## MgMn6O12 in Cc
r2SCAN+U results
mean Bader basin volume (Mg): 4.7 Å³
mean Bader basin volume (Mn): 7.2 Å³
mean Bader basin volume (O): 12.4 Å³

## Ti₄MnNiZnMgO₁₂ in P1, triclinic
r2SCAN+U results
mean Bader basin volume (Mg): 4.7 Å³
mean Bader basin volume (Zn): 8.9 Å³
mean Bader basin volume (Ni): 9.0 Å³
mean Bader basin volume (Mn): 9.5 Å³
mean Bader basin volume (Ti): 6.9 Å³
mean Bader basin volume (O): 12.4 Å³

## Cu₃Pt₁₂Rh in P4/mmm, tetragonal
r2SCAN results
mean Bader basin volume (Rh): 13.2 Å³
mean Bader basin volume (Pt): 15.8 Å³
mean Bader basin volume (Cu): 9.9 Å³

## Al₈La in I4/mmm, tetragonal
r2SCAN results
mean Bader basin volume (La): 22.6 Å³
mean Bader basin volume (Al): 18.4 Å³

## ZrLa₂Se₅ in Pnma, orthorhombic
r2SCAN+rVV10 results
mean Bader basin volume (La): 20.9 Å³
mean Bader basin volume (Zr): 13.6 Å³
mean Bader basin volume (Se): 28.6 Å³

## Cr₄Bi₃YO₁₂ in Pm, monoclinic
r2SCAN+U results
mean Bader basin volume (Y): 12.2 Å³
mean Bader basin volume (Bi): 16.1 Å³
mean Bader basin volume (Cr): 7.5 Å³
mean Bader basin volume (O): 11.6 Å³

## Mo₂AgSbO₈ in I-4, tetragonal
r2SCAN results
mean Bader basin volume (Ag): 16.3 Å³
mean Bader basin volume (Mo): 9.8 Å³
mean Bader basin volume (Sb): 14.8 Å³
mean Bader basin volume (O): 13.1 Å³

## RuY₆S₄ in Cmcm, orthorhombic
r2SCAN results
mean Bader basin volume (Y): 17.0 Å³
mean Bader basin volume (Ru): 40.2 Å³
mean Bader basin volume (S): 26.9 Å³